DFT results

We ran PBEsol (partly with r²SCAN force constants) + T-matrix on In on B's site in BN in F-43m (neutral) (remark: not checked against measurements; from a small supercell, whose images affect the defect strongly) and found that its lowest resonance frequency of phonon scattering from scattering phase shifts, sharp and broad resonances alike is 5.2 THz.
When Auᵢ in zinc-blende SiC (q = +1) is calculated with HSE06 (partly with r²SCAN force constants) + T-matrix (remark: not checked against measurements; the defect's scattering is probably a little low; a charged defect's resonance can depend on the cell's size; from a small supercell, whose images affect the defect strongly), the lowest resonance frequency of phonon scattering from scattering phase shifts, sharp and broad resonances alike is 2.2 THz.
We ran PBEsol (partly with r²SCAN force constants) + T-matrix on F_O in beta-Ga₂O₃ (O position with three nearest neighbors, two of them Ga on octahedral sites, defect charge +1) (remark: not checked against measurements; the defect's scattering is probably a little low; a charged defect's resonance can depend on the cell's size) and found that its lowest resonance frequency of phonon scattering from scattering phase shifts, sharp and broad resonances alike is 6.5 THz.
We ran HSE06 (partly with r²SCAN force constants) + T-matrix on Co_B in cubic BAs in #216 (q = -1, spin state 2S = 3) (remark: not checked against measurements; leaves out scattering by the defect's spin or reorientation; from a small supercell, whose images affect the defect strongly) and found that its lowest resonance frequency of phonon scattering from scattering phase shifts, sharp and broad resonances alike is 3.8 THz.
When Cr on Al's site in wurtzite AlN in P63mc (charge +1, 2 unpaired electrons) is calculated with r²SCAN + T-matrix (remark: not checked against measurements; the defect's scattering is probably a little low; a charged defect's resonance can depend on the cell's size; leaves out scattering by the defect's spin or reorientation), the lowest resonance frequency of phonon scattering from scattering phase shifts, sharp and broad resonances alike is 6.1 THz.
We ran HSE06 (partly with r²SCAN force constants) + T-matrix on Alᵢ in MgO (q = +1) (remark: not checked against measurements; the defect's scattering is probably a little low; a charged defect's resonance can depend on the cell's size) and found that its lowest resonance frequency of phonon scattering from scattering phase shifts, sharp and broad resonances alike is 3.8 THz.
We ran HSE06 (partly with r²SCAN force constants) + T-matrix on Mn_Ge in zinc-blende GeSi (chemically ordered model, uncharged defect, 3 unpaired e⁻) (remark: not checked against measurements; leaves out scattering by the defect's spin or reorientation; rough, as its electronic state depends on the k-points; the real, disordered material conducts heat much less well) and found that its lowest resonance frequency of phonon scattering from scattering phase shifts, sharp and broad resonances alike is 1.9 THz.
We ran r²SCAN + T-matrix on interstitial Al in rutile GeO2 in P42/mnm (charge +3) (remark: not checked against measurements; the defect's scattering is probably a little low; a charged defect's resonance can depend on the cell's size) and found that its lowest resonance frequency of phonon scattering from scattering phase shifts, sharp and broad resonances alike is 3.8 THz.
We ran r²SCAN + T-matrix on Fe_In in InP (q = -1, spin state 2S = 4) (remark: not checked against measurements; the defect's scattering is probably a little low; a charged defect's resonance can depend on the cell's size; leaves out scattering by the defect's spin or reorientation) and found that its lowest resonance frequency of phonon scattering from scattering phase shifts, sharp and broad resonances alike is 2.4 THz.
When Be_Sn in rutile SnO₂ (charge state -2, Be relaxed off-center) is calculated with r²SCAN + T-matrix (remark: not checked against measurements; the defect's scattering is probably a little low; a charged defect's resonance can depend on the cell's size), the lowest resonance frequency of phonon scattering from scattering phase shifts, sharp and broad resonances alike is 4.6 THz.
We ran PBEsol (partly with r²SCAN force constants) + T-matrix on Rh_Ga in GaN (q = +2) (remark: not checked against measurements; the defect's scattering is probably a little low; a charged defect's resonance can depend on the cell's size; from a small supercell, whose images affect the defect strongly) and found that its lowest resonance frequency of phonon scattering from scattering phase shifts, sharp and broad resonances alike is 3.3 THz.
When phosphorus vacancies in cubic AlP (q = +3) is calculated with HSE06 (partly with r²SCAN force constants) + T-matrix (remark: not checked against measurements; the defect's scattering is probably a little low; a charged defect's resonance can depend on the cell's size; a lower structure may have been missed; this charge state may not be the stable one), the lowest resonance frequency of phonon scattering from scattering phase shifts, sharp and broad resonances alike is 4.3 THz.